Computed values

| compound | symmetry | system | theory | remark | result |
|---|---|---|---|---|---|
| the gas-phase dissociation Rh(MeCp)(C2H4)2 → Rh(C2H4)2 + MeCp | - | - | ωB97M-V//ωB97X-D3(BJ) | not checked against measurements | dissociation energy at 0 K 3.32 eV |
| gaseous tfac⁻ | - | singlet, anion of: the neutral radical of the trifluoroacetylacetonato ligand | ωB97X-D3(BJ) | - | stockholder (Hirshfeld) charge on the CH₃ group -0.02 e; lowest Hirshfeld charge q(C) among C atoms with no bonded H neighbors 0.00 e; highest Hirshfeld atomic charge of any C without C–H bonds 0.19 e; Hirshfeld net atomic charge on each oxygen -0.36 e; stockholder (Hirshfeld) charge on the CH group -0.19 e; Hirshfeld net atomic charge on each fluorine -0.11 e |
| (110) ZnF₂ | - | reaction Zn(HCOO)2* → Zn vacancy + Zn(HCOO)2(g) at a top Zn atom (originally bonded to 5 F), 1.65 nm² cell | RPBE//r2SCAN+rVV10 | not checked against measurements; a state may be metastable | energy required for desorption of the etch product 1.12 eV |
| bare Ru(0001) | - | reaction Ru(EtCp)2 → C14H17Ru* + H* (by C-H scission; Ru(EtCp)2 = bis(ethylcyclopentadienyl)ruthenium) at a full inhibitor layer of 3-hexyne (bound by hexyne → C6H9* + ½ H2; 3.2 per nm²), 1.57 nm² cell, gas at 10 Pa | transition-state theory on optB88-vdW//r2SCAN+rVV10 | not checked against measurements; an unconfirmed saddle; assumes that the H is carried off; with estimated vibrations | log10 of the net rate per site in s⁻¹ at 150 °C, ignoring competing reactions -13.1; log10 of the net rate per site in s⁻¹ at 250 °C, ignoring competing reactions -10.9; log10 of the net rate per site in s⁻¹ at 350 °C, ignoring competing reactions -9.4 |
| wurtzite AlN:In with 8.33% cation substitution and In columns running along the c axis | - | stress-free, Al44In4N48 cell | r2SCAN+rVV10 | not checked against measurements | cell parameter a 3.138 Å; lattice constant c 5.035 Å |
| gaseous MoH2F3⁺ | - | triplet, rearranged, cation of: trifluorodihydridomolybdenum | B2GP-PLYP-D3(BJ)//ωB97X-D3(BJ) | the singlet is spin-contaminated, so the true gap is probably about twice this | singlet–triplet splitting ΔEST (singlet minus triplet, no ZPE) 0.39 eV |
| the gas-phase dissociative electron attachment e⁻ + GeCl2(OEt) → GeCl2⁻ + OEt | - | - | r2SCAN-D4//ωB97X-D3(BJ) | not checked against measurements; a structure keeps a stray imaginary mode | thermochemical threshold at 0 K 0.17 eV |
| monoclinic hafnium oxide | - | manganese at the hafnium position, net spin 4 μB at charge -1 and 5 μB at charge -2 | r2SCAN + one-dimensional multiphonon theory with HSE06 coupling | from an extrapolated curve; such values missed their lab check badly, and real capture can be far faster | direct NMP electron capture cross section, 300 K, charge state -1 3.5e-19 cm² |
| ZrCl4 adsorbed on α-cristobalite SiO2(101) with 4.9 Si-CH3 per nm² | - | coverage 0.61 per nm², intact | HSE06-D3//r2SCAN+rVV10 | not checked against measurements | ΔE_ads (negative means binding) -0.45 eV |
| K2Cu5Te5 | Cmcm | r2SCAN structure, axes a < b < c | HSE06 hybrid DFT | without dispersion, so weakly bound layers or chains may lie too far apart | G/A (ballistic) across (111) 0.261 ×10¹⁵ S/m² |
| wurtzite AlN co-doped with Mg (25% of cation sites) and Ge (25% of cation sites) | - | stress-free, one quasi-random Al24Mg12Ge12N48 cell | HSE06 hybrid DFT | the same calculation in r2SCAN+rVV10 missed its lab check | ε∞ (E ⊥ c) 4.41; high-frequency dielectric constant parallel to the c axis 4.56 |
| Na_i in amorphous In₂O₃ | - | charge +1, mean over cells | r2SCAN meta-GGA | not checked against measurements; a learned potential made the glass | migration barrier over 10 Å from the lowest-energy site 2.13 eV |
| bilayer of H-WSTe (Te-W-S from the bottom) on WSe2 sliding from AbA BcB to AbA CaC stacking | - | sites lettered from the bottom, anions in capitals, strained to a common lattice | optB86b-vdW | not checked against measurements; sensitive to the choice of valence shells | interlayer E_bind for AbA CaC stacking 25.27 meV Å⁻²; barrier to in-plane interlayer translation out of AbA CaC stacking 19.20 meV per unit cell; area-normalized sliding barrier from the AbA CaC state 2.011 meV Å⁻²; sliding barrier (out of AbA BcB stacking) 11.48 meV per unit cell; peak interlayer shear stress on sliding from AbA CaC stacking 501 MPa |
| AlF₃/α-AlF₃(011̄2) with one AlF₃ unit added | - | reaction AlBr* + F* + SiBr4(g) → AlBr2* + SiFBr3(g) at the added Al atom (originally bonded to 5 F), 1.92 nm² cell | HSE06-D3(BJ)//r2SCAN+rVV10 | not checked against measurements; a state may be metastable | reaction energy of the ligand uptake step -0.07 eV |
| α-germanium telluride | R3m | silicon in an interstitial position | r2SCAN+rVV10 | the spin is unsure; a lower state may be missing | number of unpaired spins in charge state +1 1; number of unpaired spins in charge state -1 1; number of unpaired spins in charge state -2 0.0 |
| Cl₂ on clean α-Al₂O₃(0001) | - | coverage 0.73 per nm², reacted: split into Cl (on O) and Cl (on Al), 1 Cl-Cl bond opened | RPBE-D3//r2SCAN+rVV10 | not checked against measurements; other products may be lower | adsorption energy with surface reaction, referenced to the gas-phase molecule (exothermic negative) -0.81 eV |